First-principles data

[MACE-MPA-0 (machine-learned potential)] platinous sulfide (PtS) (P42/m, No. 84), germanium-for-sulfur substitution, substitution level 1/16: substitutional energy = 0.52 eV
[r²SCAN] Ga8RhSc2 (P4/mmm, No. 123), neutral scandium-site vacancy, 33 atoms/cell: average outward movement of the atoms coordinating the defect site = -0.096 Å, largest atomic shift in the host crystal = 0.144 Å